Simulation summary

Within SOGGA, Ta substituting for Zr in Zr2Co3Si4 in P21/c (1 in 8) (remark: doubtful: it includes the strain energy of another functional's geometry) is found to have a substitution energy of 0.9 eV.
The (010) surface of Rb2Se5 in C2/m (17.0 Å film) was studied in PET-OMat-S+D3(BJ) (machine-learned potential), where its surface energy per unit area equals 0.4 J/m^2.
Co4PdPt5Ni2 in P1 was studied in EAM (force field), where its bulk modulus equals 218 GPa.
A Si atom occupying a Ge lattice site (Si_Ge) (9-fold site) in Co2 Cu1 Ge2 in P2/c, monoclinic (1/12 substitution) was studied in PBEsol (remark: doubtful: it relaxed to a cell whose proportions differ from the given one's by over 8%), where its substitution energy equals -0.5 eV.
A neutral Pd interstitial (Pd_i) in F6 Na1 Pd1 Tl2 in I4/mmm, tetragonal (30-atom cell, μ_i = μ_i(pure element)) was studied in rev-vdW-DF2 (remark: doubtful: it includes the strain energy of another functional's geometry), where its defect formation energy equals 2.3 eV.
the C1 Ge1 Si1 (110) surface in I41md, tetragonal (5.9-Å-thick slab) was studied in mBEEF, where its calculated bandgap energy equals 0.0 eV.
FrRhF6 in R-3 was studied in PBEsol, where its frequency of the lowest Γ-point optical mode (negative values denote imaginary frequencies) equals 42.94 1/cm.
NaCu3Hg2Ge2S8 in C2 was studied in HSE06, where its atomic volume equals 21 Å^3/atom.
A neutral K vacancy defect (Va_K) (20-fold site) in K3 O8 V2 Yb1 in P-3m1, trigonal (calculated in a cell of 28 atoms) was studied in mTASK (remark: 4f levels left out; 4f moments left out), where its total spin moment per cell equals 1 μ_B and its largest local spin magnetic moment μ_spin equals 0.174 μ_B.
Al5 Ga2 Sb7 in R3m, rhombohedral was studied in r2SCAN+D3(BJ), where its calculated largest gap near E_F equals 0.994 eV and its calculated E_LUMO − E_HOMO equals 0.994 eV.
Within r2SCAN+rVV10, a neutral Ni vacancy in Hf2ZrNi4Si4 in C2/m (33-atom cell) is found to have a DOS near E_F (about ±0.4 eV) of 0.366 states/eV per atom.
The (311) surface of PtAg3 in Pm-3m (7.3 Å film) was studied in r2SCAN, where its average distance from each atom to its closest neighbor equals 2.763 Å, its slab thickness between the outermost nuclei equals 6.045 Å and its shortest nearest-neighbor distance equals 2.737 Å.